[PBEsol on HSE06 geometries] wurtzite AlN [P6₃mc], point defect Co_Al, charge 0, spin 2, about Cs symmetry, nucleus: Co with 4 N at 1.93 to 1.96 Å, part of the defect and with the most spin (remark: not checked against measurements; not a gapped ground state in this method): ⁵⁹Co NQCC = 31.8 MHz
[r²SCAN on HSE06 geometries] cubic Y₂O₃, point defect Co_Y, charge -2, spin 1, on the Y site with 6 O at a mean 2.28 Å, about C1 symmetry, nucleus: Co with 3 O at 2.01 to 2.09 Å, part of the defect and with the most spin (remark: not checked against measurements): ⁵⁹Co NQCC = 68.4 MHz
[DD-PBE0 on HSE06 geometries] BN [F4̄3m], point defect Co_B, charge +1, spin 1/2, about Cs symmetry, nucleus: Co with 4 N at 1.74 to 1.75 Å, part of the defect and with the most spin (remark: not checked against measurements): ⁵⁹Co NQCC = -114 MHz